When LuTlS2 (space group R-3m) is calculated with r2SCAN, the nearest neighbours (Lu–S) is 2.70 Å and the nearest neighbours (Tl–S) is 3.23 Å. When VSnZnF6 (space group P-31c) is calculated with r2SCAN+U, the nearest neighbours (Zn–F) is 2.04 Å, the nearest neighbours (V–F) is 2.09 Å and the nearest neighbours (Sn–F) is 2.41 Å. We ran r2SCAN on Be2PbK2F8 (space group R-3m) and found that its nearest neighbours (Be–F) is 1.54 Å, its nearest neighbours (Pb–F) is 2.55 Å and its nearest neighbours (K–F) is 2.57 Å. We ran r2SCAN on BaNdCuO5B (space group P4bm) and found that its nearest neighbours (B–O) is 1.38 Å, its nearest neighbours (Cu–O) is 1.94 Å, its nearest neighbours (Nd–O) is 2.48 Å and its nearest neighbours (Ba–O) is 2.79 Å. When BaLiBS3 (space group P2_1/c) is calculated with r2SCAN, the nearest neighbours (B–S) is 1.82 Å, the nearest neighbours (Li–S) is 2.42 Å and the nearest neighbours (Ba–S) is 3.17 Å. When NbAg3Te2Se2 (space group Cmm2) is calculated with r2SCAN+rVV10, the nearest neighbours (Nb–Se) is 2.47 Å, the nearest neighbours (Ag–Se) is 2.61 Å and the nearest neighbours (Ag–Te) is 2.71 Å. We ran r2SCAN+rVV10 on AgCd2GaSe4 (space group I-42m) and found that its nearest neighbours (Ga–Se) is 2.41 Å, its nearest neighbours (Cd–Se) is 2.64 Å and its nearest neighbours (Ag–Se) is 2.65 Å. When Al2BaCl8 (space group P2/c) is calculated with r2SCAN+rVV10, the nearest neighbours (Al–Cl) is 2.14 Å and the nearest neighbours (Ba–Cl) is 3.14 Å. We ran r2SCAN on Sr2InF7 (space group P21/c) and found that its nearest neighbours (In–F) is 2.10 Å and its nearest neighbours (Sr–F) is 2.45 Å. When SrPd3O6 (space group Cmmm) is calculated with r2SCAN, the nearest neighbours (Pd–O) is 1.99 Å and the nearest neighbours (Sr–O) is 2.42 Å. We ran r2SCAN+rVV10 on MgGa2SnAs4 (space group I-42m) and found that its nearest neighbours (Ga–As) is 2.47 Å, its nearest neighbours (Mg–As) is 2.57 Å and its nearest neighbours (Sn–As) is 2.60 Å. When Ga2Mg2S5 (space group P-3m1) is calculated with r2SCAN+rVV10, the nearest neighbours (Ga–S) is 2.18 Å and the nearest neighbours (Mg–S) is 2.52 Å. When C6H8N2NiO4S (space group Cmcm) is calculated with r2SCAN+rVV10, the nearest neighbours (N–H) is 1.02 Å, the nearest neighbours (H–C) is 1.08 Å, the nearest neighbours (C–C) is 1.39 Å, the nearest neighbours (O–S) is 1.48 Å and the nearest neighbours (Ni–O) is 2.04 Å. When Nb2CuO6 (space group P-1) is calculated with r2SCAN, the nearest neighbours (Nb–O) is 1.79 Å and the nearest neighbours (Cu–O) is 1.95 Å. We ran r2SCAN on LaCa2SbO6 (space group P2_1/c) and found that its nearest neighbours (Sb–O) is 1.98 Å, its nearest neighbours (Ca–O) is 2.33 Å and its nearest neighbours (La–O) is 2.33 Å. We ran r2SCAN+U on SnNiF4 (space group P-1) and found that its nearest neighbours (Ni–F) is 1.99 Å and its nearest neighbours (Sn–F) is 2.10 Å.